First-principles data

SiHMe3 adsorbed on fluorinated monoclinic HfO2(001), with 7.6 bridging F per nm², associative (non-dissociative) adsorption at 0.95 nm⁻² / r2SCAN+rVV10 (remark: one of several forms of this termination; the surface is metastable, as it has a lower form) / Bader charge on the adsorbate (net, positive for electron loss) 0.09 e / ΔE_vac on adsorption -0.76 eV
solid Sn(C10H21N2)(hmds) (C10H21N2 has SMILES CC(C)(C)N=CC[N-]C(C)(C)C), disordered molecular crystal modeled as ordered, space group P1̄, 2 formula units in the primitive cell / r2SCAN-D4//rev-vdW-DF2 (remark: the same calculation in rev-vdW-DF2 missed its lab check on differences between like compounds) / static sublimation energy without vibrational contributions 118.3 kJ mol⁻¹ / enthalpy of sublimation at 298 K, estimated as the static sublimation energy minus 2RT 113.3 kJ mol⁻¹ / change in D4 dispersion energy on sublimation (static, gas minus crystal) 82.1 kJ mol⁻¹
bare monoclinic ZrO2(-111), surface O atom (bonded to 2 Zr, and to Si of the adsorbate; 0.2 Å above the adsorbate-free surface's top heavy atom) beside reacted SiMe3(NHSiMe3) (split into C3H9Si (on O) and C3H10NSi (on Zr)), coverage 0.75 per nm² / r2SCAN ΔSCF on r2SCAN+rVV10 geometries (remark: its lab check passed, but had no case like this; other products may be lower) / O 1s binding energy (referenced to the vacuum level of the adsorbate-free surface, calibrated to one measured line) 535.83 eV / EB(O 1s) − EB(substrate O 1s) 0.68 eV / O 1s initial-state shift vs. the substrate line 0.00 eV / final-state relaxation term in BE(O 1s) − BE(substrate O 1s) 0.68 eV
otherwise hydrogen-covered silicon (110) surface, reaction SiH3CH3(g) → SiH2CH3* + H* (dissociative adsorption; SiH2CH3 goes to the Ge atom and H to the Si atom) at two bonded surface atoms (bare Si and bare Ge), 1.25 nm² slab cell / rev-vdW-DF2//r2SCAN+rVV10 (remark: r2SCAN+rVV10 missed its lab check on barriers) / activation barrier relative to the adsorbed state 0.54 eV / TS energy vs. separated reactants 0.07 eV / activation energy of the reverse reaction 1.89 eV / overall energy barrier (largest rise from any state to a later one) 0.54 eV
solid phase of Sc(C₅H₅)₃, molecular crystal, space group P212121, 4 formula units per primitive cell, hypothetical packing copied from the Yb analogue / r2SCAN+rVV10//rev-vdW-DF2 (remark: the same calculation in rev-vdW-DF2 missed its lab check on differences between like compounds) / static sublimation energy without vibrational contributions 123.3 kJ mol⁻¹ / heat of sublimation at 298 K 117.8 kJ mol⁻¹
amorphous In-Ga-Zn oxide (In:Ga:Zn = 4:2:3), Zn atom (bonded to 4 O at 1.92 to 2.08 Å), defect-free, quenched sample 1 / LAK on r2SCAN geometries (remark: such values missed their lab check; a learned potential made the glass; the sign means little, as η is near 1) / ⁶⁷Zn quadrupole coupling constant (C_Q) 21.0 MHz
amorphous InGaZnO4 (cooled at 3 K/ps), nearest metal to an H on metal at an O vacancy holding two H (charge 0) / LAK on r2SCAN geometries (remark: such values missed their lab check; a learned potential made the glass; some sites include a lasting rearrangement of the glass) / mean absolute ⁷¹Ga NQCC (C_Q) across 5 sites where that atom is Ga 20.5 MHz / smallest absolute ⁷¹Ga NQCC (C_Q) across 5 sites where that atom is Ga 12.1 MHz / greatest absolute value of e²qQ/h (C_Q) for ⁷¹Ga among 5 such sites occupied by gallium 32.5 MHz / SD (1σ) of absolute ⁷¹Ga C_Q values (5 Ga sites) 8.3 MHz
layered hexagonal (held flat) GaN with Ca on 8.33% of the cation sites and Ti on 8.33% of the cation sites, stress-free, one quasi-random Ga40Ca4Ti4N48 cell / r2SCAN meta-GGA (remark: not checked against measurements) / total energy relative to the wurtzite structure 359.5 meV per formula unit
CH₃CH₂CH₂* dissociation to CH₃CHCH₂* + H* at the (0001) surface of cobalt / harmonic transition-state theory on rev-vdW-DF2 (remark: this method missed its lab check on barriers) / 200 °C forward rate constant, log10(k/s⁻¹) 12.2 / 300 °C forward rate constant, log10(k/s⁻¹) 12.3 / 400 °C forward rate constant, log10(k/s⁻¹) 12.4 / common logarithm of the rate constant of the back reaction in s⁻¹ per site, at 300 °C and unit coverages 8.5
decomposition of adsorbed Al(CH₃)I₂ to adsorbed AlI₂ and adsorbed CH₃ on the Mo(111) surface / harmonic transition-state theory on rev-vdW-DF2 (remark: this method missed its lab check on barriers) / 200 °C forward rate constant, log10(k/s⁻¹) 7.3 / 300 °C forward rate constant, log10(k/s⁻¹) 8.2 / 400 °C forward rate constant, log10(k/s⁻¹) 8.8 / common logarithm of the rate constant of the back reaction in s⁻¹ per site, at 300 °C and unit coverages 8.3 / log10 of the probability of reaction per surface impingement from the gas at 300 °C 0.0
dissociative attachment of an electron to an isolated Zn(CF₃) molecule yielding CF₃⁻ and atomic Zn / r2SCAN-D4//ωB97X-D3(BJ) (remark: not checked against measurements) / Eth (thermochemical, 0 K) -0.75 eV
4H-SiC [P63mc], Ba on Si's site, on the 2a site with 4 C neighbours at a mean 1.88 Å / r2SCAN with HSE06 band edges / zero-phonon line (ZPL) for hole capture at q = -1 1.66 eV / dFC (hole capture, initial charge state -1) 0.27 eV / average phonon energy ⟨ħω⟩ for hole trapping at a defect of charge -1 81 meV / classical nonradiative hole-trapping barrier (defect charge -1 before capture) 1.82 eV / emission bandwidth at 300 K for hole capture by a center of charge -1 0.36 eV
isolated neutral Hf–Ir diatomic system, Φ = V/VC, with VC the bare-nucleus Coulomb repulsion, lowest electronic state found / scalar-relativistic r2SCAN (remark: not checked against measurements; lacks spin-orbit coupling, which matters here) / screening function χ at an internuclear separation of 1.8 Å -7e-05 / screening function χ at an internuclear separation of 2 Å -0.000148
gaseous RhF2(OH)⁻, doublet, anion of: difluoro(hydroxo)rhodium / B2GP-PLYP-D3(BJ)//ωB97X-D3(BJ) / quartet-state electronic energy with respect to the doublet state 0.31 eV
methylated a-SiO₂ representing SiOCH, with surface densities of 2.8 nm⁻² for Si-CH₃ and 1.4 nm⁻² for OH, tetrakis(dimethylamido)hafnium adsorbed on a full inhibitor layer of acetic acid (bound by AcOH + OH* → C2H3O2* + H2O; 0.7 per nm²), 1.45 nm² periodic slab, gas held at 10 Pa / transition-state theory on rev-vdW-DF2//r2SCAN+rVV10 (remark: not checked against measurements; one patch of a glass that a learned potential made; the slab may have a lower form; with estimated vibrations) / log10 of the fractional coverage of physisorbed or chemisorbed intact molecules in equilibrium with the gas at 250 °C, not counting reactions -9.2
amorphous indium gallium oxide (In:Ga = 1:5 in atomic ratio) with interstitial hydrogen, realization no. 2 of the 180-atom cell, electron chemical potential at the CBM, atomic reference ½H₂ / HISS (remark: a learned potential made the glass; not checked against measurements; includes a lasting rearrangement of the glass) / lowest formation energy over all sites for a hydroxyl next to two trapped electrons at charge -1 -0.45 eV
clean (0001) surface of ruthenium, reaction [C11H19O2]* + Ru(EtCp)2 → EtCp* + [C11H19O2]Ru(EtCp)* (Ru(EtCp)2 = bis(ethylcyclopentadienyl)ruthenium) at a full inhibitor layer of 2,2,6,6-tetramethyl-3,5-heptanedione (enol) (bound by Hthd → C11H19O2* + ½ H2; 1.9 per nm²), lateral cell area: 1.57 nm² / rev-vdW-DF2//r2SCAN+rVV10 (remark: not checked against measurements; from a constrained structure, not a true saddle) / apparent activation energy relative to the separated reactants 6.13 eV / activation energy from the adsorbed state 6.68 eV
V_O in a-In₂O₃, average over sites / r2SCAN meta-GGA (remark: a learned potential made the glass; not checked against measurements; the RPA puts such levels lower in energy; leaves out sites that trap nothing, so probably too deep for the whole film; some of its traps are shallow in r2SCAN, and may ionise in a larger cell) / transition level (+2/0) below Ec -0.67 eV / EC − ε(+2/0) after any downhill hop in each charge state -0.90 eV / +2/0 transition level below the conduction band, with both charges kept at one site -0.56 eV
alpha-Si₃N₄, Ti replacing Si (TiSi), 6c site, 4-fold coordinated by nitrogen, average site–N distance 1.74 Å / r2SCAN meta-GGA / QTAIM charge of the Ti atom with the defect in the 0 charge state 2.10 e / QTAIM charge of the Ti atom with the defect in the -1 charge state 1.84 e / QTAIM charge of the Ti atom with the defect in the -2 charge state 1.54 e
In on Bi's site in free-standing monolayer BiOCl / dielectric-dependent range-separated hybrid r2SCAN (remark: no stable state was found at the charge between them; such values missed their lab check) / transition level (+2/0) above Ev 0.75 eV / transition level (+2/0) below Ec 4.18 eV / position of the +2/0 defect transition level relative to E_vac -8.05 eV
an extra Ru atom in organosilicate glass (SiCOH) with CH2 as a quarter of its bridges, Fermi level at mid-gap / HSE06 on r2SCAN geometries (remark: not checked against measurements; the glass is a bond-switching model) / equilibrium charge state 0.00 e
6-cation-layer free-standing (101̄0) slab of hexagonal wurtzite GaN (P63mc), 2×1 lateral supercell (A = 33 Å²), top and bottom surfaces each carrying 2 HF / r2SCAN on r2SCAN+rVV10 geometries (remark: not checked against measurements; sensitive to the arrangement of H) / abs(E_vac(top face) − E_vac(bottom face)) 0.01 eV
gas-phase electron-impact dissociative ionization Ni(CO)(PH₃) + e⁻ → PH₃⁺ + Ni(CO) + 2e⁻ / r2SCAN-D4//ωB97X-D3(BJ) (remark: not checked against measurements) / Eth (thermochemical, 0 K) 11.39 eV
aqueous cleavage of the Si-Si bond of Si(OSiH3)2(SiH3)-SiH3 (a cluster model of silicon under its native oxide) by F⁻, with 3 extra explicit water molecules and 1 M etchant, via an associative route / ωB97M-V/C-PCM//B3LYP-D4 (remark: this method missed its lab check; the change with temperature is unreliable; rough, as its top isn't a saddle) / log10 of the Eyring rate constant per bond (s⁻¹) at 80 °C and 1 M etchant 1.4